ZnO [P3m1], (0001)-plane biaxial strain: +2.4%
functional: TASK
conduction-band effective mass: 0.25 m_0
experimental value: unstrained ZnO (wurtzite, P63mc): electron mass 0.24 m_e

rock-salt NaF, (001)-plane biaxial strain: -1.6%
functional: PBEsol+D3(BJ)
conduction-band effective mass: 0.56 m_0

LiCoC4O4 [I-4m2]
functional: BEEF-vdW
conduction-band effective mass: 1.71 m_0

K2SrCdSb2 [P-4m2]
functional: HSE06
conduction-band effective mass: 0.13 m_0

PdGeO3 [C2/m]
functional: r2SCAN+rVV10
conduction-band effective mass: 1.31 m_0

COS [R3m], pressurized to 1.5 GPa
functional: HSE06+D3
conduction-band effective mass: 1.32 m_0

Ga3AlBN5 [R3m]
functional: PBEsol
conduction-band effective mass: 0.26 m_0

C6H2Br2N2O [P212121], at 4 GPa
functional: r2SCAN+D3(BJ)
conduction-band effective mass: 3.22 m_0